When a (110)-oriented surface of MgP4 (magnesium tetraphosphide) (P21/c, No. 14) is calculated with DFT-r2SCAN, the surface formation energy is 0.84 J/m2.
When Hg4SeS3(110) surface (P-43m, No. 215) is calculated with r2SCAN+rVV10, the surface formation energy is 0.35 J/m2.
When Cr3Si-type Mo3Al(111) surface is calculated with DFT-r2SCAN, the surface formation energy is 3.31 J/m2.
When a (010)-oriented surface of P2Se3 (diphosphorus triselenide) (P21/c, No. 14) is calculated with r2SCAN+rVV10, the surface formation energy is 0.16 J/m2.
When SrZnOSe(11-20) surface (P63mc, No. 186) is calculated with DFT-r2SCAN, the surface formation energy is 0.65 J/m2.
We ran DFT-r2SCAN on a (110)-oriented surface of magnesium cadmium oxide (MgCd2O3) (Cmc21, No. 36) and found that its surface formation energy is 1.12 J/m2.
When a (111)-oriented surface of ZnCrO4 (zinc chromate) (Cmcm, No. 63) (NSP calculation) is calculated with r2SCAN+rVV10, the surface formation energy is 0.71 J/m2.
We ran DFT-r2SCAN on the (010) surface of SnMo2O8 (P2/c) and found that its surface formation energy is 0.23 J/m2.
When layered lithium trititanate(001) surface is calculated with r2SCAN+rVV10, the surface formation energy is 0.84 J/m2.
We ran r2SCAN+rVV10 on In5SnSb3Te(601) surface (C2221, No. 20) and found that its surface formation energy is 0.57 J/m2.
We ran DFT-r2SCAN on Er2O2Te(100) surface (C2/c, No. 15) and found that its surface formation energy is 0.72 J/m2.
We ran r2SCAN+rVV10 on a (201)-oriented surface of Sc-Ni-Sn compound Sc3NiSn2 (Pnma, No. 62) (remark: perhaps lowered by a distortion) and found that its surface formation energy is 1.41 J/m2.
When the (110) surface of SrMg2UN4 (Fmm2) is calculated with DFT-r2SCAN, the surface formation energy is 1.34 J/m2.
We ran DFT-r2SCAN on the (103) surface of Ba2PdGa7 (P-4m2) and found that its surface formation energy is 0.77 J/m2.
We ran DFT-r2SCAN on a (100)-oriented surface of Ni-Os compound Ni5Os2 (C2/c, No. 15) (NSP calculation) and found that its surface formation energy is 2.65 J/m2.
When the (201) surface of Tl2TiO3 (Pnma) is calculated with DFT-r2SCAN, the surface formation energy is 0.31 J/m2.
We ran DFT-r2SCAN on a (111)-oriented surface of scandium aluminum oxide (Sc6Al2O) (Fm-3m, No. 225) and found that its surface formation energy is 1.23 J/m2.
When a (010)-oriented surface of zirconium sulfide (Zr2S) (Pnnm, No. 58) is calculated with DFT-r2SCAN, the surface formation energy is 1.49 J/m2.
When the (100) surface of Ti4Al (Imma) is calculated with DFT-r2SCAN, the surface formation energy is 1.91 J/m2.
When a (131)-oriented surface of scandium tungsten carbide (Sc2WC2) (C2/c, No. 15) is calculated with DFT-r2SCAN, the surface formation energy is 1.68 J/m2.
We ran DFT-r2SCAN on RbAgPS3(021) surface (P21/c, No. 14) (remark: perhaps lowered by a distortion) and found that its surface formation energy is 0.18 J/m2.
When the (021) surface of KCuScTe3 (Cmcm) is calculated with DFT-r2SCAN, the surface formation energy is 0.33 J/m2.
When C15 ScFe2(311) surface is calculated with DFT-r2SCAN, the surface formation energy is 1.97 J/m2.
We ran DFT-r2SCAN on a (10-10)-oriented surface of yttrium tin nitride (Y3SnN2) (P63/mmc, No. 194) and found that its surface formation energy is 1.11 J/m2.
When a (010)-oriented surface of rankinite (tricalcium disilicate) is calculated with DFT-r2SCAN, the surface formation energy is 0.93 J/m2.
We ran DFT-r2SCAN on a (101)-oriented surface of Au-Hg-In-Sn compound Au2HgIn2Sn (P-4m2, No. 115) and found that its surface formation energy is 0.54 J/m2.
We ran DFT-r2SCAN on the (110) surface of NdCd6 (I4/mmm) and found that its surface formation energy is 0.60 J/m2.
When a (130)-oriented surface of cesium cadmium tin telluride (Cs2CdSnTe4) (I-4, No. 82) is calculated with DFT-r2SCAN, the surface formation energy is 0.25 J/m2.
We ran DFT-r2SCAN on the (012) surface of Sn2TeS (P21/m) and found that its surface formation energy is 0.21 J/m2.
We ran DFT-r2SCAN on a (001)-oriented surface of Mg-Ni-Al compound MgNiAl3 (P21/m, No. 11) (NSP calculation) and found that its surface formation energy is 1.18 J/m2.
We ran DFT-r2SCAN on a (10-12)-oriented surface of La-Ni-In compound LaNi5In (P63/mmc, No. 194) and found that its surface formation energy is 1.62 J/m2.
We ran DFT-r2SCAN on a (010)-oriented surface of PbSeO4 (lead selenate) (P21/c, No. 14) and found that its surface formation energy is 0.28 J/m2.